Computed values

crystal & functional & remark & result \\
\hline
a-Si$_{0.06}$C$_{0.78}$H$_{0.16}$ (ρ = 2.163 g/cm³) & r2SCAN+rVV10 & a learned potential made the glass & Young modulus 212 GPa; mean coordination 3.25; average bond distance 1.528 Å; formation energy per atom (E$_{form}$) 0.398 eV per atom; calculated pressure 1.2 GPa \\
a-Se$_{48}$Ga$_{30}$As$_{14}$Ge$_8$ & r2SCAN with HSE06's shift & a learned potential made the glass & refractive index n at λ = 1550 nm 2.878 \\
a-As$_{38}$Se$_{36}$Ge$_{26}$ & r2SCAN & a learned potential made the glass & static relative permittivity 12.5 \\
amorphous Ta$_2$O$_5$-doped SiO$_2$ (10.5 mol% Ta$_2$O$_5$) & HSE06 & a learned potential made the glass & theoretical electronic band gap taking tail states into account 5.11 eV \\